According to RPBE//r2SCAN+rVV10, the reaction Ge* + NbF5(g) → [1 Nb in Ge's place, with 1 F adsorbed]* + GeF4(g) at a top Ge atom (originally bonded to 5 O) on bare rutile GeO2(110) (1.43 nm² cell) (remark: not checked against measurements; sensitive to the slab's thickness) has a conversion-step reaction energy (negative = exothermic) of 0.08 eV.